{"compound": "hexagonal InGaO3", "space_group": "P6_3/mmc", "system": "Ga interstitial (Ga_i), growth conditions most conducive to defect formation", "method": "r2SCAN with HSE06 band edges", "remark": "further charges may be stable", "formation energy with Fermi level in mid gap [eV]": 0.42}